DFT results

Sr3Bi2O4Te2 (R-3m) / SevenNet-l3i5+D3(BJ) (machine-learned potential) / Voigt–Reuss–Hill shear modulus: 24.10 GPa / VRH-averaged elastic modulus E: 64.37 GPa / elastic stiffness constant C11: 105.8 GPa / elastic stiffness constant C12: 58.78 GPa / elastic stiffness constant C13: 43.93 GPa / elastic stiffness constant C33: 87.80 GPa
B11 TiAu (P4/nmm), -0.8% uniaxial strain along [001] / HSE06 hybrid DFT / density of states N(E) averaged over approximately EF ± 0.2 eV: 0.391 states/eV per atom / average electron speed at the Fermi level: 5.789 10⁵ m/s
CoPt2Pd5 (I4/mmm), spins alternating (101) planes / DFT (PBEsol) / magnetic moment per atom: 0.00 μ_B/atom
Mn2LaGeSi (I4mm), +1% biaxial strain in the (001) plane / MS-PBEl / mean atomic volume: 17.8 Å^3/atom
Sn3AuPd12 (P4/mmm), -2% uniaxial strain along [001] / r2SCAN meta-GGA / density of states N(E) averaged over approximately EF ± 0.4 eV: 0.660 states/eV per atom / ΔE vs. the undeformed cell: 1.689 meV per atom / σ_uniaxial (tensile > 0): -1.631 GPa
La3MgO (Pmmm) / HISS / density of states N(E) averaged over approximately EF ± 0.2 eV: 0.686 states/eV per atom / Voigt–Reuss–Hill shear modulus: 28.05 GPa / VRH-averaged elastic modulus E: 70.42 GPa / ν (Hill average): 0.255 / polycrystalline longitudinal sound velocity: 3.958 km s⁻¹ / transverse acoustic velocity vT in polycrystalline form: 2.269 km s⁻¹
InY2C (P63/mmc) / HSE06 hybrid DFT / formation enthalpy: -0.53 eV atom⁻¹
Al3Ra2BaSi3H3 (R3) / WC / theoretical direct gap Eg,dir: 1.186 eV
Mg4PbP2Bi2 (P4/mmm) / r2SCAN meta-GGA / mean atomic volume: 27.6 Å^3/atom
Ti2WTa3C6 (P-3m1), -1% uniaxial strain along [11-20] / DFT (PBEsol) / density of states N(E) averaged over approximately EF ± 0.4 eV: 0.323 states/eV per atom / ΔE vs. the undeformed cell: 1.633 meV per atom / σ_uniaxial (tensile > 0): -5.167 GPa
RhZrLiGe (F-43m) / DFT-LDA / B0: 158 GPa
Rh5IrCe2B2 (I4/mmm) / DFT (PBEsol) / spin polarization near EF: 17.56 % / largest on-site spin moment: 0.067 μB
hexagonal SrNiO3 (P63/mmc), at 3 GPa / vdW-DF / orientationally averaged effective hole mass (harmonic average): 3.590 m_0
Ta2Sr2O7 (Cmc21), +3% biaxial strain in the (001) plane / HSE06 hybrid DFT / theoretical direct gap Eg,dir: 4.227 eV [lab value: unstrained Ta2Sr2O7 (Cmcm): band gap 4.6 eV (powder)]
AuNiAg2 (P4/mmm), at 6 GPa / r2SCAN meta-GGA / average electron speed at the Fermi level: 5.200 10⁵ m/s
SnZnAu2S4 (I-42m) / AK13 (remark: doubtful: the gap is so narrow that the bands may be inverted) / orientationally averaged effective hole mass (harmonic average): 0.209 m_0